Formula & Symmetry & Case & Theory & Remark & Result \\
\hline
AlGaNP & Pmn2$_1$ & - & HSE06+D3(BJ) & - & theoretical energy band gap 0.60 eV \\
Cs3NaTe4 & Immm & +0.8% uniaxial strain along [001] & DFT-r2SCAN & - & elastic strain energy 0.173 meV/atom; stress along the uniaxial loading direction (positive for tension) 0.172 GPa \\
TaRb$_3$Te$_4$ & I$\bar{4}$3m & - & DFT-r2SCAN & - & formation energy per atom -0.97 eV/atom \\
Pd$_3$CuSr$_2$P$_4$ & P$\bar{4}$m2 & +1.5% biaxial strain in the (001) plane & vdW-DF-C09 & doubtful & electronic DOS in a window of about ±0.2 eV centered on the Fermi energy 0.386 states/eV per atom \\